Computed values

SrPdAg4 in P-6m2, -1% biaxial strain in the (10-10) plane
functional: DFT-PBEsol
D(E) averaged from about 0.2 eV below to about 0.2 eV above E_F: 0.285 states/eV per atom
total energy per atom referenced to zero strain: 2.078 meV per atom
average of the two in-plane principal stresses (tension taken as positive): -1.646 GPa

Ta2V2WMn in P4mm
functional: PBEsol+SOC
D(E) averaged from about 0.2 eV below to about 0.2 eV above E_F: 0.787 states/eV per atom